Formula, System, Functional, Remark, Result
gaseous NbHEt4⁻, "doublet, anion of: tetraethylhydridoniobium", ωB97X-D3(BJ), -, lowest Hirshfeld spin population on one ethyl ligand 0.04; highest Hirshfeld spin population on one ethyl ligand 0.07
m-ZrO2, "Nb_Zr–F_O complex, minimum-energy configuration at every charge state", DFT-r2SCAN, not checked against measurements, relaxation volume in charge state 0 2.0 Å^3